| compound | space group | functional | lightness (L*) | CIELAB a* | CIELAB b* (+ yellow, − blue) | CIELAB chroma C* |
|---|---|---|---|---|---|---|
| Ba2Zn3Al | Cm | r2SCAN | 76 | 2 | 2 | 3 |
| Sr3Ni2Zn9 | Immm | r2SCAN | 82 | -2 | 4 | 4 |
| Sr₄NiZn₃ | Pmm2, no. 25 | r2SCAN | 83 | 1 | 4 | 4 |
| Ca2Zn3Ga4Sn | P-4m2 | r2SCAN | 81 | 0.00 | -4 | 4 |
| Zr₂Sb | P6̄2m, no. 189 | r2SCAN | 78 | 6 | 17 | 18 |
| Sc₇Rh₂Te₂ | Imm2, no. 44 | r2SCAN | 69 | 6 | 1 | 6 |
| Sr₂CuAu₄Ge₃ | P4̄m2, no. 115 | r2SCAN | 79 | -3 | -3 | 4 |
| MnAuAl₂ | P4/mmm, no. 123 | r2SCAN | 82 | 2 | 1 | 2 |